Task: estimate the r²SCAN+D4 result for gamma-glycine (C<sub>2</sub>H<sub>5</sub>O<sub>2</sub>N).
Answer: phonon frequency with the largest IR intensity 2927 cm^-1, maximum IR mode intensity 1949 km/mol per formula unit, volume-normalized sum of all IR mode intensities 94.91 km/mol per Å³, strongest IR peak intensity normalized to the sum of all IR intensities 27 % and highest Γ-point phonon frequency without LO–TO splitting 3229 cm^-1